Compound, System, Method, Remark, Initial-state O 1s core-level binding energy shift relative to the O average in the defect-free film [eV], Initial-state O 1s core-level shift (CLS) from the same atom's binding energy in the pristine structure [eV]
low-density a-InGaZnO4 (ρ = 5.24 g/cm³), "O atom (bonded to 2 In and 1 Ga; 3.48 Å from the defect) at interstitial H (charge -1; as H on metal; nearest metals Zn at 1.6 Å, Zn at 1.7 Å, Ga at 3.0 Å, In at 3.1 Å and Zn at 3.1 Å)", r²SCAN, "not checked against measurements; a learned potential made the glass; usually not the lowest form at this charge; includes a lasting rearrangement of the glass; without the cell's charged background, about 0.2 eV higher per unit of positive charge; with the core hole its sign may differ", -0.32, 0.12
amorphous InGaO_x (In/Ga = 1/1), "O atom (bonded to 2 In and 1 Ga; 2.53 Å from the defect) at interstitial H (charge -1; as H on metal; nearest metals Ga at 1.8 Å, In at 2.0 Å, In at 2.7 Å, In at 3.1 Å and In at 3.4 Å)", r²SCAN, "not checked against measurements; a learned potential made the glass; usually not the lowest form at this charge; includes a lasting rearrangement of the glass; without the cell's charged background, about 0.2 eV higher per unit of positive charge; with the core hole its sign may differ", -0.37, 0.24
a-In–Ga–Zn–O with cation ratio In:Ga:Zn = 2:1:1, "O atom (bonded to 4 In; 3.24 Å from the defect) at interstitial H (charge -1; as a hydroxyl; nearest metals In at 2.5 Å, In at 2.7 Å, Zn at 2.8 Å, Zn at 2.8 Å and In at 2.9 Å)", r²SCAN, "not checked against measurements; a learned potential made the glass; the structure isn't a minimum in HSE06; metals trap two of the electrons, and in HSE06 such forms are almost never as stable as charge +1; includes a lasting rearrangement of the glass; without the cell's charged background, about 0.2 eV higher per unit of positive charge; with the core hole its sign may differ", 0.07, -0.07
amorphous In-Ga-Zn oxide (In:Ga:Zn = 3:1:2), "O atom (bonded to 4 In; 2.75 Å from the defect) at an O vacancy holding one H (charge -1; as H on metal; the missing O was bonded to 3 In and 1 Zn; nearest metals In at 1.7 Å, In at 2.1 Å, In at 2.5 Å, In at 2.7 Å and Zn at 3.7 Å)", r²SCAN, "not checked against measurements; a learned potential made the glass; it may ionize in a larger cell; metals trap two of the electrons, and in HSE06 such forms are almost never as stable as charge +1; without the cell's charged background, about 0.2 eV higher per unit of positive charge; with the core hole its sign may differ", -0.26, -0.01
a-In–Ga–Zn–O with cation ratio In:Ga:Zn = 3:1:1, "O atom (bonded to 3 In and 1 Zn; 3.58 Å from the defect) at interstitial H (charge -1; as a hydroxyl; nearest metals Zn at 2.5 Å, Ga at 2.5 Å, Zn at 2.5 Å, In at 2.6 Å and In at 2.8 Å)", r²SCAN, "not checked against measurements; a learned potential made the glass; it may ionize in a larger cell; metals trap two of the electrons, and in HSE06 such forms are almost never as stable as charge +1; includes a lasting rearrangement of the glass; without the cell's charged background, about 0.2 eV higher per unit of positive charge; with the core hole its sign may differ", 0.03, -0.21
a-In–Ga–Zn–O with cation ratio In:Ga:Zn = 1:1:2, "O atom (bonded to 1 Ga and 2 Zn; to 2 Ga and 1 Zn without the defect; 3.24 Å from the defect) at an O vacancy (charge +2; the missing O was bonded to 1 In, 1 Ga and 2 Zn; nearest metals Zn at 2.4 Å, In at 2.5 Å, Zn at 2.7 Å, Zn at 2.9 Å and Ga at 3.0 Å)", r²SCAN, "not checked against measurements; a learned potential made the glass; includes a lasting rearrangement of the glass; without the cell's charged background, about 0.2 eV higher per unit of positive charge; with the core hole its sign may differ", 0.50, 0.65
a-In–Ga–Zn–O with cation ratio In:Ga:Zn = 1:3:6, "O atom (bonded to 2 In and 2 Zn; 3.94 Å from the defect) at an O vacancy (charge 0; the missing O was bonded to 1 In and 2 Zn; nearest metals Zn at 1.6 Å, Zn at 1.7 Å, In at 1.9 Å, Zn at 3.0 Å and Zn at 3.0 Å)", r²SCAN, not checked against measurements; a learned potential made the glass; with the core hole its sign may differ, -0.19, -0.12
amorphous In2O3, "O atom (bonded to 4 In; 2.98 Å from the defect) (the higher in shift of 2 such) at an O vacancy holding one H (charge +1; as H on metal; the missing O was bonded to 3 In; nearest metals In at 2.3 Å, In at 2.7 Å, In at 2.8 Å, In at 2.8 Å and In at 3.6 Å)", r²SCAN, "not checked against measurements; a learned potential made the glass; without the cell's charged background, about 0.2 eV higher per unit of positive charge; with the core hole its sign may differ", 0.26, -0.05